First-principles data

## wurtzite AlN (P63mc), Zn–Ca defect pair (Zn_Al–Ca_Al), charge -1, spin 1/2, about Cs symmetry, nucleus: Ca with 5 N at 2.18 to 2.89 Å, part of the defect, 2.19 Å from the atom with the most spin
PBEsol on HSE06 geometries results
remark: the isotropic part lacks core polarization
isotropic ⁴³Ca hyperfine coupling a: -0.12 MHz
axial ⁴³Ca hyperfine coupling b (A∥ = a + 2b): -6.96 MHz